Computed values

Zr3Co6AlIn2 (space group No. 71) | DFT (r2SCAN) | avg. distance from In to its 8 NNs: 2.716 Å
Ca2Mg3InZn4 (space group No. 21) | DFT (r2SCAN) | avg. distance from In to its 8 NNs: 2.918 Å